{"formula": "beta-Ga2O3", "sg": "C2/m", "case": "Au_{Ga} center, charge +1, spin 1/2, on the Ga site with 6 O at a mean 2.00 Å, about C1 symmetry, nucleus: O with 3 Ga at 1.87 to 2.05 Å and 1 Au at 2.25 Å, 2.25 Å from the atom with the most spin", "xc": "HSE06", "l = 1 component of the spin population in the atom's PAW sphere [electrons]": 0.165}
{"formula": "rutile GeO2 (P42/mnm) with Nb on 6.25% of the Ge sites (2.2×10²¹ cm⁻³)", "case": "periodic array of neutral dopants, at the undoped r2SCAN lattice, no spin-orbit coupling", "xc": "LAK on r2SCAN geometries", "remark": "not checked against measurements", "theoretical mean position of the majority-spin Nb d level in the band gap with respect to the valence band top [eV]": 2.43, "theoretical bottom of the majority-spin niobium d band inside the band gap above the valence-band edge [eV]": 2.34, "theoretical top of the spin-majority Nb d states within the gap relative to the valence band maximum [eV]": 2.50, "filling fraction of the majority-spin Nb d state in the bandgap [%]": 100, "Nb weight of the majority-spin Nb d level in the band gap [%]": 80}
{"formula": "alpha-quartz SiO2", "sg": "P3221", "case": "vacancy of Si next to interstitial H, net spin 1 μB at charge 0 and 0 μB at charge -1, in a metastable form at charge -1", "xc": "r2SCAN", "remark": "such energies were too low in their lab check", "vertical emission energy for recombination of a conduction band electron with the defect in charge state 0 [eV]": 1.34, "vertical absorption energy for exciting an electron from the defect at charge -1 to the conduction band [eV]": 5.43, "photon energy of vertical emission on hole capture at charge -1, if radiative [eV]": 1.17, "vertical photoionization energy for hole emission from charge state 0 [eV]": 5.27}
{"formula": "clean (111) surface of bixbyite Y2O3", "case": "reaction Y* + 3 HCl(g) + 2 N2H4(g) → Y vacancy holding 3 H + YCl3(N2H4)2(g) at a top Y atom (originally bonded to 5 O), 1.94 nm² cell", "xc": "HSE06-D3(BJ)//r2SCAN+rVV10", "remark": "not checked against measurements", "overall reaction energy, normalised to the number of atoms removed [eV]": -3.02}
{"formula": "clean Ni(111)", "case": "ordered monolayer of the thiol C12H26S (R-SH → RS* + ½ H2, R = dodecyl), 3.85 molecules per nm², 1 per cell", "xc": "rev-vdW-DF2", "remark": "not checked against measurements", "reaction energy per molecule relative to the uncoated surface and gas-phase molecules (negative = favorable) [eV]": -2.60, "SAM formation energy per area vs the unfunctionalized surface and gas-phase precursor (favorable when negative) [eV/nm²]": -10.0, "bare-surface work function Φ_0 [eV]": 5.37}
{"formula": "MgZnO2", "sg": "Pmc21", "case": "Er on Zn's site, an ordered alloy, with chemical potentials relative to the elements of 0 eV for Er and 0 eV for Zn", "xc": "r2SCAN with HSE06 band edges", "remark": "the guest's 4f shell is frozen; not checked against measurements", "defect formation energy of the +1 charge state for E_F at the valence band edge [eV]": -6.57, "E_form (E_F at midgap) [eV]": -4.64}
{"formula": "amorphous indium gallium zinc oxide with an atomic ratio of In:Ga:Zn = 2:3:1", "case": "O atom (neighbours Ga at 1.96 Å (which has 5 O), Zn at 1.98 Å (4 O), In at 2.07 Å (5 O), In at 2.48 Å (6 O)), defect-free, quenched sample 2, 1 eV broadening, energy scale calibrated to ZnO's measured peak", "xc": "LAK with a full core hole on r2SCAN geometries", "remark": "not checked against measurements; a learned potential made the glass", "X-ray absorption cross-section σ at O K-edge peak 1 of 3 [Mb]": 0.91, "O K-edge XAS peak cross-section (peak 2 of 3) [Mb]": 0.70, "absolute height of the 3rd of 3 oxygen K-edge absorption peaks [Mb]": 0.46}
{"formula": "splitting of chemisorbed AlHCl into adsorbed AlCl and a hydrogen adatom on Al-terminated Ni2Al3(10-11)", "xc": "RPBE//rev-vdW-DF2", "remark": "this method puts whole depositions too far uphill", "reaction energy with each species adsorbed separately [eV]": -0.30}
{"formula": "Al8SbAs7", "sg": "F-43m", "case": "K on Al's site, an ordered alloy, on the 16e site with 4 As neighbours at a mean 2.48 Å", "xc": "r2SCAN with HSE06 band edges + a polaron self-interaction correction", "trap level E_t − E_v (2-/-) [eV]": 1.32, "trap depth E_c − E_t (2-/-) [eV]": 0.33}
{"formula": "wurtzite GaN", "sg": "P63mc", "case": "(Li_{Ga}–Mn_{Ga}) defect complex, charge +1, spin 1/2, about Cs symmetry, nucleus: Ga with 4 N at 1.92 to 2.00 Å, 3.17 Å from the atom with the most spin, mean of 2 alike", "xc": "HSE06", "remark": "the ground state is unsure; may not be the lowest state of this charge; may be spin-contaminated", "e²qQ/h for ⁶⁹Ga [MHz]": 24.5, "η_Q": 0.39, "net spin within the atom's Voronoi cell [electrons]": 0.010, "s contribution to the site's PAW-sphere spin magnetisation [electrons]": 0.004, "l = 1 component of the spin population in the atom's PAW sphere [electrons]": 0.007}
{"formula": "diffusion of the pair of substitutional Al and a vacancy on Ti sites along the (011) twin boundary in C54 TiSi2", "case": "with a the shortest axis and c the longest", "xc": "r2SCAN", "remark": "not checked against measurements", "energy barrier to migration along [01-1] [eV]": 2.96}
{"formula": "TiO2 with an amorphous structure", "case": "one N2 molecule, at one cell's bottleneck, in a ring of 7 Ti and 7 O atoms, centred 1.51 Å from the nearest atom of the undisturbed glass, closest contact N to Ti 2.21 Å, at the transition state", "xc": "r2SCAN+rVV10", "remark": "a learned potential made the glass; bonds of the glass change; a lower path may be missing", "rigid-host harmonic ω_max of the guest [1/cm]": 2410, "2nd highest harmonic frequency of the guest (host atoms fixed) [1/cm]": 390, "3rd highest harmonic frequency of the guest (host atoms fixed) [1/cm]": 350, "4th highest harmonic frequency of the guest (host atoms fixed) [1/cm]": 320, "5th highest harmonic frequency of the guest (host atoms fixed) [1/cm]": 260}
{"formula": "monoclinic HfO2", "sg": "P21/c", "case": "(Al_{Hf}–Sn_{Hf}) defect complex, charge 0, spin 1/2, about C1 symmetry, nucleus: Hf with 7 O at 2.03 to 2.28 Å, 2.28 Å from the atom with the most spin", "xc": "PBEsol on HSE06 geometries", "remark": "a lower, rearranged state exists; the isotropic part lacks core polarization", "A_iso(¹⁷⁷Hf) [MHz]": -12.4, "¹⁷⁷Hf anisotropic hyperfine parameter b (A∥ = a + 2b) [MHz]": -0.52}
{"formula": "amorphous indium gallium zinc oxide with an atomic ratio of In:Ga:Zn = 3:2:1", "case": "Zn atom (bonded to 4 O at 1.93 to 2.06 Å), defect-free, quenched sample 8", "xc": "HSE06 on r2SCAN geometries", "remark": "such values missed their lab check; a learned potential made the glass", "⁶⁷Zn quadrupole coupling constant (C_Q) [MHz]": -20.8}
{"formula": "β-Si3N4(0001) with 6.0 OH and 6.0 NH per nm²", "case": "band of the antisymmetric N-C stretch of CH3 bonded to N (3 modes per cell) at the reacting site after the step O-H* + Hf(NMe2)4 → O-Hf(NMe2)3* + HNMe2, 1.5 nm² cell", "xc": "rev-vdW-DF2", "remark": "not checked against measurements; the product may have lower forms", "IR intensity per cell from the dynamic dipole normal to the surface [km/mol]": 18}
{"formula": "cation-codoped polar orthorhombic Hf0.5Zr0.5O2 containing Ge (3.12% of cation sites) and Ce (3.12% of cation sites)", "case": "stress-free, one quasi-random Hf15Zr15GeCeO64 cell", "xc": "HSE06", "remark": "not checked against measurements", "Hill average of the bulk modulus, K_H [GPa]": 202, "shear modulus (Voigt–Reuss–Hill average) [GPa]": 103}